DFT results

At the rev-vdW-DF2 level, an ordered monolayer of the phosphonic acid C12H11O3P (R-PO(OH)2 → RPO3H* + ½ H2, R = biphenyl-4-yl) on bare W(110) (4.04 molecules per nm², 2 per cell) (remark: this kind of calculation missed its lab check; such changes were mostly too negative) shows a ΔΦ of -2.80 eV.

At the r²SCAN level, an O atom (bonded to 2 In and 1 Zn; to 2 In and 2 Zn without the defect; 1.65 Å from the defect) at an O vacancy holding two H (charge +2; as one H on metal and a hydroxyl; the missing O was bonded to 2 In and 1 Ga; nearest metals In at 2.1 Å, In at 2.4 Å, Ga at 2.4 Å, Ga at 3.2 Å and Zn at 3.5 Å) in amorphous In-Ga-Zn oxide (In:Ga:Zn = 3:1:2) (remark: not checked against measurements; a learned potential made the glass; without the cell's charged background, about 0.2 eV higher per unit of positive charge; with the core hole its sign may differ) shows an O 1s BE shift (initial state only) vs. mean O BE of the defect-free film of 0.14 eV and an initial-state contribution to the O 1s binding energy shift, referenced to the same atom with no defect present of 0.15 eV.

According to r²SCAN+rVV10, α-PbO2-type TiO2 with 3 Sn for Ti in 8 formula units (one quasi-random cell, stress-free, space group P1) (remark: not checked against measurements; the α-PbO2-type cell's phonons weren't tested) has a smallest unit-cell parameter of 4.623 Å, a second-longest unit-cell edge of 4.997 Å, a maximum lattice parameter of 5.611 Å, a volume per formula unit of 32.40 Å³ and a largest deviation of an atom from its ideal position of 0.13 Å.

According to scalar-relativistic r²SCAN, the W + Tl system (two neutral atoms in free space) (lowest electronic state obtained, classical binary collision, repulsive part of the potential only, thallium on tungsten at rest, incident energy in the lab frame) (remark: not checked against measurements) has a nuclear stopping cross section at 211 eV of 622 eV Å², a nuclear stopping cross section at 634 eV of 1220 eV Å², a nuclear stopping cross section at 2112 eV of 2400 eV Å² and a nuclear stopping cross section at 6335 eV of 4200 eV Å².

At the HSE06 ΔSCF on r²SCAN geometries level, a Zn atom (neighbours O at 1.84, 1.87 and 1.91 Å; nearest metal Zn at 3.02 Å; 3.52 Å from the defect) at interstitial H (charge +1; as a hydroxyl; nearest metals Zn at 2.3 Å, Zn at 2.5 Å, In at 2.6 Å, Zn at 2.9 Å and In at 2.9 Å) in amorphous ternary oxide containing indium and zinc in a mole ratio of 1 to 1 (remark: not checked against measurements; a learned potential made the glass; without the cell's charged background, about 0.2 eV higher per unit of positive charge) shows a XPS chemical shift ΔEb of the Zn 2p level relative to its mean in the defect-free film of 0.56 eV.

According to r²SCAN+rVV10, the band of the bend of OH bonded to Si (mixed with the motion of the slab's own bonds; Si-O stretch of OH bonded to Si; 2 modes per cell) at the reacting site before the step O-H* + Ru(EtCp)(dmpd) → O-Ru(EtCp)* + Hdmpd (dmpd = 2,4-dimethylpentadienyl) on α-cristobalite SiO2(101) with 4.9 single silanols per nm² (1.6 nm² cell) (remark: such values missed their lab check in r2SCAN+rVV10) has a mean harmonic wavenumber weighted by IR intensity of 982 1/cm and a harmonic wavenumber with deuterium substituted for hydrogen of 770 1/cm.

According to r²SCAN+rVV10, Al in place of Zr paired with a vacancy of O at the 180° domain wall on (010) in polar orthorhombic (Pca21) ZrO2 (with the tetragonal pattern reversed and the polar layers in register, which is locally Pbca, charge +1, defect at (0, 0, 0) and (0.25, -0.25, 0.25) of the non-polar parent's cell, 3-fold O site, one defect per 54 Å² of wall, wall moving with oxygen crossing the cation plane) (remark: not checked against measurements; a lower path may be missing; uncorrected for its images' field, which can attract the wall) has an energy barrier for the domain wall to step through the defect in the easier direction of 0.758 eV, an Ea for the wall step through the defect, harder direction of 0.881 eV, a ΔE_barrier for the DW to pass the defect, overall, easier direction of 0.923 eV and an overall energy barrier for the domain wall to pass the defect, harder direction of 0.924 eV.

According to RPBE//rev-vdW-DF2, RuO(C2H5)F3(ads) on Ru(0001) (remark: the same calculation in rev-vdW-DF2 missed its lab check) has a formation energy referenced to solid Ru and gas-phase CH4, HF, H2O and H2 of 3.05 eV.

At the rev-vdW-DF2//r²SCAN+rVV10 level, the etch step NF3(g) → F (on 2 Mo) + NF2 (near the surface, with no covalent bond to it) (NF3 breaking its N-F bond) on monolayer MoS2, with one top S in 16 missing (simulation cell of 1.40 nm²) (remark: not checked against measurements; the path was followed in a higher electronic state) shows a reaction energy from separated reactants to product of -1.65 eV.

At the PBEsol (partly with r²SCAN force constants) + T-matrix level, a vacancy on the P sublattice of gallium(III) phosphide (GaP) (in the q = +1 charge state) (remark: not checked against measurements; the defect's scattering is probably a little low; a weak resonance can come from the cell's size; a lower structure may have been missed; this charge state may not be the stable one; rough, as an atom is too loosely held to be harmonic) shows a phonon-scattering resonance frequency f_res of 0.86 THz.

According to transition-state theory with Eckart tunneling on PBE0-D3(BJ)//ωB97X-D3(BJ), the vapor-phase abstraction reaction of AlH(CH3)2 with hydrogen atoms producing Al(CH3)2 and H2 (remark: in ωB97M-V at 300 °C it's limited by collisions, so only an upper bound; overstated, as the saddle lies below the reactants) has a log10 of the high-pressure-limit rate constant (cm³ molecule⁻¹ s⁻¹) at 100 °C of -8.7, a log10 of the high-pressure-limit rate constant (cm³ molecule⁻¹ s⁻¹) at 200 °C of -8.6, a log10 of the high-pressure-limit rate constant (cm³ molecule⁻¹ s⁻¹) at 300 °C of -8.6 and a log10 of the high-pressure-limit rate constant (cm³ molecule⁻¹ s⁻¹) at 400 °C of -8.6.

At the RPBE on rescaled PBEsol geometries level, the step along [1-12] on the (110) surface of Cu [Fm-3m] (unreconstructed, one layer high, from the vicinal (13 11 -1) surface with terraces 12.4 Å wide) (remark: the same calculation in r2SCAN+rVV10 missed its lab check) shows an E_step per period along the step of 121 meV and a step energy per unit length of 26.8 meV/Å.

According to scalar-relativistic CCSD(T), the Cr + I system (two neutral atoms in free space) (lowest state identified, atoms colliding head-on, vs. initial relative kinetic energy) (remark: not checked against measurements) has a distance of closest approach at 1 eV of 1.927 Å, a distance of closest approach at 3 eV of 1.841 Å, a distance of closest approach at 10 eV of 1.660 Å, a distance of closest approach at 30 eV of 1.423 Å, a distance of closest approach at 100 eV of 1.134 Å and a distance of closest approach at 300 eV of 0.872 Å.

According to B2GP-PLYP-D3(BJ)//ωB97X-D3(BJ), the gas-phase dissociative ionization e⁻ + PH2(NMe2) → PH(NMe2)⁺ + H + 2 e⁻ (remark: not checked against measurements) has a minimum energy thermochemically required for the reaction at 0 K of 9.67 eV.

According to optB88-vdW//rev-vdW-DF2, the reaction TiCl4(g) + 1/2 [AlCl3]2(g) + 7/2 H2(g) → TiAl(s) + 7 HCl(g) (remark: this method missed its lab check, putting depositions too far uphill) has a ΔE_rxn (electronic) of 8.16 eV, a Gibbs free energy of reaction at 200 °C and 1 bar partial pressure of each gas of 6.74 eV, a Gibbs free energy of reaction at 300 °C and 1 bar partial pressure of each gas of 6.45 eV and a Gibbs free energy of reaction at 400 °C and 1 bar partial pressure of each gas of 6.16 eV.

According to rev-vdW-DF2, SiI2 adsorbed on Co/Si-terminated CoSi(100) precovered with 7.7 O per nm² (1.17 nm² cell) (remark: this method missed its lab check on clean surfaces; the surface itself rearranges; the layer rearranges into a higher form than its reference, and a lower one may exist; the layer has a lower arrangement that the search missed) has an Ead (negative = bound) of -3.09 eV.

At the r²SCAN level, the 11 O atoms (those within 4 Å of the defect) at an O vacancy (charge 0; the missing O was bonded to 3 In; nearest metals In at 1.5 Å, In at 1.9 Å, In at 2.6 Å, In at 3.0 Å and In at 3.5 Å) in amorphous phase of In-Ga-Zn-O with 10:1:1 cation stoichiometry (remark: not checked against measurements; a learned potential made the glass) shows an average initial-state O 1s core-level binding energy shift relative to the same atoms in the defect-free structure of 0.09 eV.

According to DD-PBE0, interstitial H in amorphous In-Zn oxide (In:Zn = 5:1) (remark: a learned potential made the glass; not checked against measurements; some of its traps are shallow in r2SCAN, and may ionise in a larger cell) has a standard deviation among sites of the energy of the hydroxyl form with two neighbouring trapped electrons minus that of the hydride form in the -1 charge state of 0.38 eV.

At the r²SCAN+rVV10 level, one Cl2 molecule in methyl-terminated OSG (SiCOH) with Me/Si ≈ 0.33 (Si30C10O55H30 cell) (static geometry at the minimum-energy site of one simulation cell, centre 2.51 Å from the closest atom of the guest-free glass, closest contact Cl···H = 2.92 Å) (remark: the glass is a bond-switching model) shows a net charge of the molecule from Bader analysis of 0.00 e, an intramolecular bond distance of 1.984 Å, a max. atomic displ. (host atoms) of 1.81 Å and an E_strain (glass) of 0.02 eV.

At the HSE06 on r²SCAN geometries level, an In atom (neighbours O at 2.05, 2.09, 2.09 and 2.15 Å; H at 1.85 Å; nearest metal Ga at 2.91 Å; 1.85 Å from the defect) at interstitial H (charge 0; as H on metal; nearest metals In at 1.8 Å, Ga at 3.0 Å, Ga at 3.6 Å, Zn at 3.6 Å and Zn at 4.3 Å) in amorphous InGaZnO4 of low density (4.75 g/cm³) (remark: a learned potential made the glass; the structure isn't a minimum in HSE06; this method's Ga and In couplings were 30 to 70% too small in two measured radicals; the isotropic part lacks core polarization; this form is never the stable one in HSE06) shows an isotropic ¹¹⁵In HFCC of -950 MHz, a weakest principal hyperfine coupling to the indium-115 nucleus of -902 MHz, a ¹¹⁵In A-tensor principal value (middle by absolute value) of -957 MHz and a principal value of A(¹¹⁵In) with the largest magnitude of -989 MHz.

According to GGA-PBEsol, BaSnO3 (perovskite) ((001) film at +1% biaxial strain, space group Fmmm, pseudocubic axes a ≤ b) (remark: the same calculation in r2SCAN+rVV10 missed its lab check; its symmetry isn't settled; the gap is narrow, which makes responses unsure; r2SCAN+rVV10 missed a lab check of how strain shifts anatase's soft mode) has an a-axis soft-mode contribution normalized to the a-axis ionic dielectric constant of 0.36, a soft-mode dielectric strength normalised to the sum over all polar phonons (E ∥ b) of 0.39 and a soft-mode fraction of the ionic dielectric constant along c of 0.40.

According to DD-RSH-CAM, substitutional chlorine on the fluorine site in rutile magnesium difluoride (remark: a charge may not be stable; the carriers may be the host's own; the host's gap may be too wide) has a (+/2+) charge transition level above the VBM of 4.38 eV and a (+/2+) charge transition level below the CBM of 9.82 eV.

According to scalar-relativistic PBE0, an isolated pair of neutral I and Tl atoms (lowest electronic state found, classical scattering by the repulsive part of the potential, by centre-of-mass energy) (remark: not checked against measurements) has a transport cross-section σtr at E = 100 eV of 6.09 Å², a transport cross-section σtr at E = 300 eV of 4.01 Å², a transport cross-section σtr at E = 1000 eV of 2.34 Å² and a transport cross-section σtr at E = 3000 eV of 1.30 Å².

According to r²SCAN+rVV10, the initially bare (-111) surface of monoclinic ZrO2 with sulfur replacing 1.5 oxygen atoms per square nanometer (surface area of 1.33 nm² per cell) (remark: from a provisional projection) has an avg. ICOHP (Zr–O back bonds, intact), before modification, surface Zr binding 1 added S of -4.44 eV and a mean ICOHP per intact Zr–O back bond in the modified surface, surface Zr carrying 1 added S of -4.53 eV.